Simulation summary

Calculations on the 36 In atoms in a-In–Ga–Zn–O with cation ratio In:Ga:Zn = 2:1:1 (defect-free, quenched sample 1) with r²SCAN (remark: not checked against measurements; a learned potential made the glass) yield a std dev of initial-state ΔBE(In 1s) over atomic sites of 0.23 eV, a minimum minus mean In 1s binding energy in the initial-state approximation of -0.43 eV and a highest In 1s binding energy shift from the atoms' average in the initial-state approximation of 0.56 eV.

Calculations on the gas-phase reaction SnCl3(NHEt) → SnCl3(NH2) + C2H4 with PBE0-D3(BJ) (remark: not checked against measurements) yield an enthalpy change of the reaction at 298 K of 83.3 kJ/mol and a reaction entropy at a temperature of 298 K and a pressure of 1 bar of 168 J/(mol K).

With r²SCAN, we obtain for a free-standing 0.59 nm thick (001) film of NbAs (space group I41md) (4 atomic layers, unlike faces with the top one Nb-terminated, with 8.3 O atoms/nm² adsorbed in an ordered layer on the top face) a relaxed interlayer distance between layers 1 and 2 from the top of 1.236 Å, a relaxed interlayer distance between layers 2 and 3 from the top of 1.912 Å and a relaxed interlayer distance between layers 3 and 4 from the top of 1.044 Å.

Calculations on the clean Ni(110) surface after uptake of 1.5 H atoms/nm² (0.68 nm² cell) with rev-vdW-DF2//r2SCAN+rVV10 (remark: its electronic state is in doubt; r2SCAN+rVV10 missed its lab check on level shifts) yield a φ of 4.79 eV and a work function change upon surface modification of 0.01 eV.

With optB88-vdW//rev-vdW-DF2, we obtain for Mo(NH₃)Br₃* → Mo(NH₂)Br₃* + H* on the Mo/N-terminated β-Mo₂N(001) surface (remark: this method puts whole depositions too far uphill) a ΔE_r (each adsorbed species calculated separately) of -0.95 eV.

Calculations on the Σ3 [1-10] (55-4)/(-1-18) asymmetrical tilt grain boundary in bcc tantalum with GGA-PBEsol (remark: not checked against measurements) yield an interfacial work of separation of 5.19 J/m².

Calculations on Al₀.₆₇Sc₀.₃₃N:La (16.7 cat%), layered hexagonal structure with the layers fixed flat (clamped to the wurtzite phase's (0001) plane at -3% biaxial strain, one quasi-random Al24Sc16La8N48 cell) with HSE06 on r2SCAN+rVV10 geometries (remark: not checked against measurements) yield a top of the valence band relative to that in the wurtzite film after aligning at the anion sites of 0.18 eV and a conduction band minimum relative to that of the wurtzite film, aligned at the anions of -0.16 eV.

With r2SCAN+rVV10, we obtain for an unsupported MgO(110) film (NaCl structure, Fm-3m, 12 cation layers) (bare) (remark: not checked against measurements) a mean d(M–O_4c) at the surface of 2.05 Å and a mean QTAIM charge of surface O with 4 nearest-neighbour cations of -1.64 e.